Simulation summary

We ran PBEsol on orthorhombic Rb2Se3 (#36) (-2.25% uniaxial strain along [010], other dimensions held) and found that its theoretical energy band gap is 0.61 eV.
When unstrained CuI (marshite, F-43m) is measured, the density is 5.63 g/cm³. We ran r2SCAN+D3(BJ) on trigonal copper(I) iodide (#156) (+2% biaxial strain in the (0001) plane) and found that its lattice constant a is 4.179 Å, its cell parameter along the c axis is 21.29 Å, its density is 5.892 g cm⁻³, its average nearest-neighbor distance ⟨d_NN⟩ is 2.581 Å, its min. I–1NN distance is 2.579 Å and its largest I–ligand distance in the first coordination shell is 2.679 Å.